Simulation summary

Task: estimate the r²SCAN result for the (100) surface of LT-TiPtGe (half a layer of Pt termination above TiGe).
Answer: Δz of surface Pt (positive away from the slab center) -0.36 Å

Task: estimate the r²SCAN result for the (101) surface of MgHg2 (I4/mmm) (ending in Hg over Mg).
Answer: Δz of surface Hg (positive away from the slab center) 0.06 Å

Task: estimate the r²SCAN result for the (10-11) surface of Bi6IrO12 (R-3) (ending in half a plane of BiO over half a plane of O, half a plane of O, half a plane of BiO and BiO).
Answer: Δz of surface O (positive away from the slab center) -0.24 Å and Δz of surface Bi (positive away from the slab center) -0.08 Å

Task: estimate the r²SCAN result for the (2-1-11) surface of Ti6O (#162) (3 Ti termination above O).
Answer: Δz of surface Ti (positive away from the slab center) -0.10 Å

Q: What does r²SCAN give for the (021) surface of Sr4RhTaO8 (#65) (half a layer of Rh termination above O)?
A: The Δz of surface Rh (positive away from the slab center) is -0.68 Å.

Q: What does r²SCAN give for the (010) surface of Sr2Ag(AsO4)2 (#12) (half a layer of O termination above Sr2AgAs2O4)?
A: The Δz of surface O (positive away from the slab center) is -0.23 Å.

Q: What does r²SCAN give for the (100) surface of cubic Laves phase NbCr2 (half a layer of Cr termination above Nb)?
A: The Δz of surface Cr (positive away from the slab center) is -0.20 Å.

Q: What does r²SCAN give for the (10-10) surface of Ba(BF4)3 (#176) (half a layer of F termination above half a layer of F and B) (remark: The work function lies outside the usual range, so it may be wrong)?
A: The Δz of surface F (positive away from the slab center) is -0.04 Å.

Q: What does r²SCAN give for the (001) surface of briartite (Cu2FeGeS4) (half a layer of Cu termination above 2 S)?
A: The Δz of surface Cu (positive away from the slab center) is -1.05 Å.

Task: estimate the r²SCAN result for the (001) surface of Hf2Pt3 (#139) (half a layer of Pt termination above Hf).
Answer: Δz of surface Pt (positive away from the slab center) -0.17 Å

Q: What does r²SCAN give for the (100) surface of Heusler Pd2MnAl (#225) (half a layer of MnAl termination above 2 Pd)?
A: The Δz of surface Al (positive away from the slab center) is -0.34 Å and the Δz of surface Mn (positive away from the slab center) is -0.11 Å.

Task: estimate the r²SCAN result for the (100) surface of CaNiGa4 (#63) (CaNiGa4 termination above CaNiGa4).
Answer: Δz of surface Ca (positive away from the slab center) 0.15 Å and Δz of surface Ni (positive away from the slab center) -0.07 Å

Q: What does r²SCAN give for the (110) surface of NaIO2F2 (Cmcm) (ending in half a plane of Na over F)?
A: The Δz of surface Na (positive away from the slab center) is -0.84 Å.

Q: What does r²SCAN give for the (0001) surface of trithorium tetranitride (#166) (N termination above Th)?
A: The Δz of surface N (positive away from the slab center) is -0.09 Å.

Task: estimate the r²SCAN result for the (110) surface of Ti2ZnB2 (Cmmm) (ending in half a plane of Zn over B).
Answer: Δz of surface Zn (positive away from the slab center) -0.03 Å

Task: estimate the r²SCAN+rVV10 result for the (001) surface of BiInS3 (P21/m) (ending in S over Bi).
Answer: Δz of surface S (positive away from the slab center) -0.34 Å